r²SCAN predicts that orthorhombic LaFe₄Si (#65) has a K0 of 111 GPa.
r²SCAN+rVV10 predicts that Y2MoTe3O12 (Pnma) has a K0 of 66 GPa.
r²SCAN predicts that orthorhombic Ca₄InGe₃ (#25) has a K0 of 47 GPa.
r²SCAN gives tetragonal Fe₄Rh (#87) a K0 of 192 GPa.
r²SCAN+rVV10 predicts that monoclinic BaPTe₃ (#14) has a K0 of 26 GPa.
r²SCAN gives tetragonal LaPt₂Si₂ (#129) a K0 of 152 GPa.
r²SCAN gives orthorhombic CaSnS₃ (#62) a K0 of 55 GPa.
r²SCAN gives orthorhombic BaSrGa₄O₈ (#44) a K0 of 87 GPa.